Calculated properties

| Formula | Space group | System | Method | Work function [eV] |
|---|---|---|---|---|
| Ta2WRe4Al | I4/mmm | (114) surface | r²SCAN | 4.86 |
| Ti3NbN4(201) | Cmmm | - | r²SCAN | 2.83 |
| W4IrB4 | C2/m | (001) surface | r²SCAN | 4.90 |
| MgGaAl(100) | Pnma | - | r²SCAN | 3.52 |
| AcRhSi3 | I4mm | (110) surface | GGA-PBEsol | 3.86 |
| SrTi2N3(011) | Immm | - | GGA-PBEsol | 1.34 |
| Nb3Bi(001) | P4/nmm | - | r²SCAN | 4.06 |
| Sc2Fe3Al(10-11) | P6_3/mmc | - | r²SCAN | 3.30 |
| PrOs2(110) | Ama2 | - | r2SCAN+rVV10 | 3.21 |
| Th3C4Sb(110) | I-42m | - | r2SCAN+rVV10 | 3.03 |
| CaHf2ZrN4(01-15) | R-3m | - | r²SCAN | 2.15 |
| MgRh2Ga(10-10) | P6_3/mmc | - | r²SCAN | 4.22 |